Simulation summary

Au4Cu3InSn4 (space group C2/m, no. 12), (100) face, 13.2 Å film by DFT-PBEsol → surface energy 0.68 J/m2
Ca5N2Se2 (space group C2/m, no. 12) by vdW-DF3-opt2 → calculated band gap 1.22 eV
Ga2LaO6Y (space group R32, no. 155) by DD-RSH-CAM → calculated band gap 6.98 eV
Cu2S2SeSi (space group Imm2, no. 44), (010) face, 16.5 Å film by DFT-r2SCAN → surface energy 0.37 J/m2
C7Nb2Ta5 (space group R-3m, no. 166), B substituting for C (B_C) (site 2 of 4), 14.3% B by rMS-RPBEl → density of states within about 0.4 eV of the Fermi level 0.320 states/eV per atom
AuBO2 (space group C2/c, no. 15) by DD-r²SCANH → calculated band gap 3.91 eV
AgF6Pt (space group R-3, no. 148), Cl substituting for F (Cl_F), 1 in 24 by DFT-r2SCAN → density of states within about 0.4 eV of the Fermi level 0.684 states/eV per atom
AlCoNiAg (space group Pmmm) by HSE03 (remark: doubtful: it relaxed to a cell whose proportions differ from the given one's by over 8%) → calculated band gap 0.00 eV
C2PSbTi4 (space group P-6m2, no. 187), (11-20) face, 7.9 Å film by DFT-HSE06 → work function 4.06 eV
spinel CdIn2O4 (space group Fd-3m), Mg substituting for In, 25% Mg by DFT-HSE06 → calculated widest gap near the Fermi level 2.264 eV, calculated gap between filled and empty levels 0.000 eV, net spin moment of the cell 1 μB, largest spin moment on one atom 0.132 μB
ordered NaBr0.25I0.75 (space group Pm-3m, no. 221), neutral vacancy on the Br sublattice (V_Br), 32-atom cell, from the pure elements by DFT-HSE06 (remark: doubtful: it includes the strain energy of another functional's geometry) → formation energy 4.20 eV
Ba8Mg (space group I4/mmm, no. 139), (110) face, 10.1 Å film by DFT-PBEsol → calculated band gap 0.00 eV
Pt5Cu6Zn (space group Immm), (001) surface, 17.1 Å film by DFT-r2SCAN → work function 5.18 eV
AgSrTe3V (space group P2_1/m, no. 11), neutral vanadium-on-Te antisite defect (next to 1 Ag and 2 V), 24-atom cell by PBEsol+DMFT → largest lasting moment of a d shell in the paramagnet 3.199 μB, largest instantaneous moment of a d shell 3.355 μB
Pd8SbZn2 (space group C2/m, no. 12), (110) face, 3.9 Å film by PET-OMat-S (machine-learned potential) → surface energy 1.39 J/m2
calcium stannate (CaSnO3) (space group Pnma, no. 62), Fe substituting for Sn (Fe_Sn), 1 in 8 by r²SCAN+rVV10 → net spin moment of the cell 4 μB, largest spin moment on one atom 3.316 μB
PSnTe2Y4 (space group P2/m, no. 10), neutral P-on-Te antisite defect (P_Te) (site 2 of 2), 32-atom cell by r²SCAN+SOC → density of states within about 0.4 eV of the Fermi level 0.272 states/eV per atom
gadolinium zirconate pyrochlore, P substituting for O (P_O) (next to 4 Gd), 1 in 28 by optPBE-vdW → net spin moment of the cell 57 μB, largest spin moment on one atom 6.785 μB
CaNRh (space group P4/mmm, no. 123), F substituting for N (F_N), 1 in 8 by DFT-HSE06 → density of states within about 0.4 eV of the Fermi level 0.332 states/eV per atom
C2N2NbZr3 (space group R-3m, no. 166), (11-20) face, 4.8 Å film by DFT-r2SCAN → surface energy 3.23 J/m2
Na2O6TeTi (space group R-3, no. 148), (11-20) face, 8.1 Å film by N12 → electron affinity 4.61 eV
Ca2CdI6 (space group C2/m, no. 12) by PET-MAD-S 1.6+D3(BJ) (machine-learned potential) → formation energy -1.73 eV/atom
PtSe6V2 (space group C2/m, no. 12) by PBEsol+DMFT → largest lasting moment of a d shell in the paramagnet 0.857 μB, largest instantaneous moment of a d shell 1.994 μB
Ba2Cu3O5 (space group Immm, no. 71) by DFT-r2SCAN → lattice constant a 3.780 Å, lattice constant b 3.975 Å, lattice constant c 18.33 Å, density 6.575 g/cm³, mean distance to the nearest neighbour 2.107 Å, shortest distance between two atoms 1.892 Å